| crystal | symmetry | case | observed | method | remark | result |
|---|---|---|---|---|---|---|
| Mn5Fe2Pt3 | P4/mmm | on the lattice of Mn5Fe2Ni3 | - | PBEsol | - | magnetic moment per atom 1.68 μB per atom |
| Rh5MgAl4 | P4/mmm | - | - | PET-OMat-S (machine-learned potential) | - | E_f -1.00 eV per atom |
| ScRhCoSi2 | I-4m2 | - | - | SevenNet-0 (machine-learned potential) | - | volume 14.8 Å^3/atom |
| Sr2GeO2Te2 | C2/m | at 1.5 GPa | - | MGGAC | - | hole eff. mass (directional harmonic avg.) 0.417 m0 |
| Ge3S4Te2 | P3m1 | - | - | r2SCAN+D3(BJ) | - | unit-cell edge length a 3.455 Å; lattice parameter c 19.33 Å; density ρ 4.997 g/cm3; mean nearest-neighbour (NN) spacing 2.533 Å; distance from sulfur to the closest atom in its first coordination shell 2.392 Å; maximum distance from S to its first-shell neighbors 2.424 Å |
| LiTaPt2 | P4/mmm | - | - | MACE-MPA-0 (machine-learned potential) | without LO-TO splitting | highest phonon wavenumber at q = 0 (without LO–TO splitting) 415 1/cm |
| V2MoO6 | P-31m | on the lattice of Ta2MoO6 | - | vdW-DF2 | - | magnetic moment per atom 0.44 μB per atom |
| Ti7Ni6 | R-3m | - | - | MEAM (force field) | - | lowest optical phonon frequency at Γ (imaginary shown as negative) 86.79 1/cm |
| MoTlOF2 | P4/mmm | P4/mmm order | - | PBEsol | - | density of electronic states g(E) within roughly 0.4 eV on either side of the Fermi level 0.582 states/eV per atom; largest on-site spin moment 0.000 μ_B |
| SiO2 | P21/c | -3% biaxial strain in the (001) plane | unstrained SiO2 (phase not stated): density = 2.65 g/cm³ (crystalline) | PBEsol | - | unit-cell edge length a 13.55 Å; lattice parameter b 4.881 Å; lattice parameter c 17.64 Å; density ρ 2.142 g/cm3; mean nearest-neighbour (NN) spacing 1.613 Å; distance from silicon to the closest atom in its first coordination shell 1.605 Å |
| Ga2TaPO8 | Cmmm | at 6 GPa | - | r2SCAN | - | elastic Debye temperature θ_D 682.0 K |
| Zr3Co2Ga3 | P-62m | +6.75% shear strain between [1-100] and [0001] | - | PBEsol | - | density of electronic states g(E) within roughly 0.2 eV on either side of the Fermi level 0.578 states/eV per atom; strain energy per atom 20.99 meV per atom; τ_shear 6.011 GPa |
| Ca2Ti2SnO8 | C2/m | - | - | PBEsol | - | bulk modulus B_0 129 GPa |
| Sr3MoO6 | P21/c | at 4 GPa | - | r2SCAN | - | calculated E_g^dir 2.911 eV |
| Fe4CoGe2 | R-3m | - | - | BEEF-vdW | - | magnetic moment per atom 1.25 μB per atom |
| LaCrCl2F4 | I4/mmm | spins alternating (001) planes | - | r2SCAN | - | volume 22.9 Å^3/atom |